Simulation summary

When Zr₅P₂S₄ [No. 166] is calculated with r2SCAN+rVV10, the heat of formation is -1.69 eV atom⁻¹.